Simulation summary

- ordered W0.5Mo0.5Se0.75Te1.25 in P3m1, -4.5% biaxial strain in the (0001) plane: rev-vdW-DF2 avg. in-plane stress (+ = tension) -9.457 GPa
- ordered Fr4Hf0.5Zr0.5Te4 in Amm2: PET-MAD-S 1.6 (machine-learned potential) formation enthalpy -1.18 eV per atom